Computed values

Crystal; Symmetry; Method; Theoretical E_gap [eV]
Mg3PbH2; Cmcm; DFT (LDA); 0.00